Task: estimate the hybrid DFT (HSE06) result for chlorine incorporated in place of oxygen in an amorphous oxide of In, Ga and Zn in the atomic ratio 2:1:2 (at an O site originally bonded to Zn at 1.88 Å, Ga at 2.07 Å, In at 2.16 Å, In at 2.34 Å) (remark: a learned potential made the glass; not checked against measurements; one site in one model).
Answer: transition level ε(+1/-1) measured down from the CBM -0.58 eV

Q: What does DFT (r2SCAN) give for the O-site N dopant in a-InGaZnO₄ (3 K/ps quench) (at an O site originally bonded to Ga at 1.84 Å, Ga at 1.86 Å, In at 2.20 Å) (remark: a learned potential made the glass; not checked against measurements, and a related check on crystals missed; a single hole may be bound too weakly; one site in one model)?
A: The transition level ε(0/-1) measured down from the CBM is 0.99 eV and the transition level ε(0/-1) measured from the VBM is 0.57 eV.

Task: estimate the DD-PBE0 result for interstitial H in amorphous In-Ga-Zn oxide (In:Ga:Zn = 4:2:3) (168-atom sample no. 3) (remark: a learned potential made the glass; not checked against measurements).
Answer: (+1/-1) transition level below the conduction band minimum (most stable site for each charge state, hydride only for charge -1) -0.25 eV and depth of the thermodynamic transition level ε(+1/-1) below the CBM, using the most stable site for each charge 0.03 eV

Task: estimate the hybrid DFT (HSE06) result for N_O in amorphous In-Ga oxide (In:Ga = 2:1) (at an O site originally bonded to Ga at 1.83 Å, In at 2.11 Å, In at 2.19 Å) (remark: a learned potential made the glass; not checked against measurements, and a related check on crystals missed; the RPA puts such levels lower in energy; one site in one model).
Answer: transition level ε(+1/-1) measured down from the CBM 0.63 eV

Q: What does HISS give for Cl_O in amorphous In-Ga oxide (In:Ga = 1:5) (at an O site originally bonded to Ga at 1.83 Å, Ga at 1.95 Å, Ga at 1.95 Å) (remark: a learned potential made the glass; not checked against measurements; one site in one model)?
A: The transition level ε(+1/-1) measured down from the CBM is -0.18 eV.

Task: estimate the hybrid DFT (HSE06) result for an O vacancy holding one H in amorphous Ga-Zn oxide (Ga:Zn = 1:2) (mean over 4 sites with 2 Ga + 1 Zn around the site) (remark: a learned potential made the glass; not checked against measurements; the RPA puts such levels lower in energy; some of its traps are shallow in r2SCAN, and may ionise in a larger cell).
Answer: transition level ε(+1/-1) measured down from the CBM -0.45 eV

Q: What does DD-PBE0 give for O-site vacancy in 1:1 Ga:Zn amorphous oxide (cation atomic ratio) (162-atom sample no. 8) (remark: a learned potential made the glass; not checked against measurements)?
A: The depth of the thermodynamic transition level ε(+2/0) below the CBM, using the most stable site for each charge is 0.34 eV.

Task: estimate the DD-PBE0 result for interstitial H in amorphous In-Ga-Zn oxide (In:Ga:Zn = 1:3:6) (mean over samples) (remark: a learned potential made the glass; not checked against measurements; some of its traps are shallow in r2SCAN, and may ionise in a larger cell).
Answer: depth of the thermodynamic transition level ε(+1/-1) below the CBM, using the most stable site for each charge 0.10 eV

Task: estimate the hybrid DFT (HSE06) result for O-site vacancy in the amorphous phase of In₂O₃ (180-atom sample no. 6) (remark: a learned potential made the glass; not checked against measurements; the RPA puts such levels lower in energy; corrected for the glass's own relaxation).
Answer: depth of the thermodynamic transition level ε(+2/0) below the CBM, using the most stable site for each charge -0.60 eV

Q: What does HSE06 (relaxed in HSE06) give for F on O's site in amorphous In-Ga-Zn oxide (In:Ga:Zn = 1:2:1) (at an O site originally bonded to Ga at 1.84 Å, Ga at 1.93 Å, In at 2.10 Å, Zn at 2.30 Å) (remark: a learned potential made the glass; not checked against measurements; one site in one model)?
A: The transition level ε(+1/-1) measured down from the CBM is -0.27 eV.

Task: estimate the DFT (r2SCAN) result for F_O in amorphous Ga-Zn oxide (Ga:Zn = 5:1) (at an O site originally bonded to Ga at 1.83 Å, Ga at 1.86 Å, Ga at 1.93 Å) (remark: a learned potential made the glass; not checked against measurements; one site in one model; the ion has left its site, so it's more like an interstitial near a neutral vacancy).
Answer: transition level ε(+1/-1) measured down from the CBM -0.42 eV

Q: What does DD-PBE0 give for O_i defect in amorphous Ga-Zn oxide, cation ratio Ga:Zn = 2:1 (at a site where it rests at charge 0 as a peroxide ion, with O bonded to Ga at 1.92 Å, Zn at 1.96 Å, and O bonded to Ga at 1.87 Å) (remark: a learned potential made the glass; not checked against measurements, and a related check on crystals missed; one site in one model)?
A: The transition level ε(0/-2) measured down from the CBM is 2.43 eV and the transition level ε(0/-2) measured from the VBM is 1.66 eV.

Task: estimate the DFT (r2SCAN) result for F_O in amorphous In-Zn oxide (In:Zn = 1:3) (mean over sites) (remark: a learned potential made the glass; not checked against measurements; some sites trap no further electrons; some of its traps are shallow in r2SCAN, and may ionise in a larger cell).
Answer: transition level ε(+1/-1) measured down from the CBM -1.38 eV

Task: estimate the HSE06 (relaxed in HSE06) result for F on O's site in amorphous In-Ga oxide (In:Ga = 1:1) (at an O site originally bonded to Ga at 2.02 Å, In at 2.09 Å, In at 2.17 Å, In at 2.33 Å) (remark: a learned potential made the glass; not checked against measurements; one site in one model; the ion has left its site, so it's more like an interstitial near a neutral vacancy).
Answer: transition level ε(+1/-1) measured down from the CBM -0.17 eV

Task: estimate the HSE06 (relaxed in HSE06) result for nitrogen incorporated in place of oxygen in an amorphous oxide of In, Ga and Zn in the atomic ratio 1:1:4 (at an O site originally bonded to Zn at 1.90 Å, Zn at 1.91 Å, In at 2.07 Å) (remark: a learned potential made the glass; not checked against measurements, and a related check on crystals missed; one site in one model; may include the glass's own relaxation; includes a lasting rearrangement of the glass).
Answer: transition level ε(+1/0) measured down from the CBM 1.25 eV, transition level ε(+1/-1) measured from the VBM 1.46 eV and transition level ε(+1/0) measured from the VBM 1.21 eV

Q: What does HISS give for V_O in amorphous In-Ga-Zn-O (In:Ga:Zn = 2:1:1 at. ratio) (171-atom sample no. 5) (remark: a learned potential made the glass; not checked against measurements; corrected for the glass's own relaxation)?
A: The depth of the thermodynamic transition level ε(+2/0) below the CBM, using the most stable site for each charge is 0.31 eV.